[DFT (r2SCAN)] Hf₃NbBi₂P₂ (P3m1, trigonal), on the lattice of Hf3ZrBi2P2: mean distance to the closest neighbouring atom = 2.673 Å, mean bond length between the Nb site and its 3 nearest neighbours = 2.517 Å
[DFT (r2SCAN)] CsHS (P2₁/m, monoclinic), on the lattice of RbHS: mean distance to the closest neighbouring atom = 1.936 Å, mean bond length between the Cs site and its 10 nearest neighbours = 3.377 Å
[DFT (r2SCAN)] SrAlO3 (Pm-3m), +1.5% shear strain between [110] and [001]: mean distance to the closest neighbouring atom = 2.053 Å, distance from aluminum to the closest atom in its first coordination shell = 1.899 Å, first-shell Al bond distance (max.) = 1.899 Å
[DFT (r2SCAN)] TiV₂Sb (Ama2, orthorhombic), on the lattice of TiNb2Sb: mean distance to the closest neighbouring atom = 2.698 Å, mean bond length between the V site and its 14 nearest neighbours = 3.051 Å
[hybrid DFT (HSE06)] Pb2Zn2SeSTe2 (Pm), on the lattice of Pb2Sn2SeSTe2 (remark: doubtful: a control may not isolate what it is meant to, or may not be quite as described): mean distance to the closest neighbouring atom = 2.628 Å
[DFT (r2SCAN)] Ta2V4C3 (P3m1), on the lattice of Ta2Nb4C3: mean distance to the closest neighbouring atom = 2.139 Å, mean bond length between the V site and its 3 nearest neighbours = 2.113 Å
[DFT (r2SCAN)] HfV₂WN₄ (Pmm2, orthorhombic), on the lattice of HfNb2WN4: mean distance to the closest neighbouring atom = 2.171 Å, mean bond length between the V site and its 6 nearest neighbours = 2.219 Å
[DFT (r2SCAN)] Sc3Ti3Ru2Al4 (I4/mmm), +4.5% shear strain between [100] and [001]: mean distance to the closest neighbouring atom = 2.690 Å, distance from scandium to the closest atom in its first coordination shell = 2.661 Å, first-shell Sc bond distance (max.) = 3.429 Å
[DFT (r2SCAN)] Mg₂SiO₄ (Cmc2₁, orthorhombic), +2.4% biaxial strain in the (001) plane, other dimensions held: mean distance to the closest neighbouring atom = 1.864 Å, distance from magnesium to the closest atom in its first coordination shell = 2.023 Å, first-shell Mg bond distance (max.) = 2.131 Å
[DFT (r2SCAN)] BeCu₂SiS₄ (I4̄2m, tetragonal), +3% biaxial strain in the (100) plane, other dimensions held: mean distance to the closest neighbouring atom = 2.221 Å, distance from silicon to the closest atom in its first coordination shell = 2.184 Å, first-shell Si bond distance (max.) = 2.184 Å
[DFT (r2SCAN)] In₃AlBi₄ (Pm, monoclinic), on the lattice of In3AlSb4: mean distance to the closest neighbouring atom = 2.757 Å, mean bond length between the Bi site and its 4 nearest neighbours = 2.798 Å
[DFT (r2SCAN)] CsK2Bi (Fm-3m), on the lattice of CsK2Sb: mean distance to the closest neighbouring atom = 3.744 Å, mean bond length between the Bi site and its 8 nearest neighbours = 3.744 Å